Computed values

r²SCAN run on Au (R-3m) (remark: doubtful) finished: energy relative to the face-centred cubic (fcc) structure = -0.17 meV atom⁻¹
HSE06 run on 4H-Cu (P63/mmc) (remark: doubtful: it includes the strain energy of another functional's geometry) finished: energy relative to the face-centred cubic (fcc) structure = 1.93 meV atom⁻¹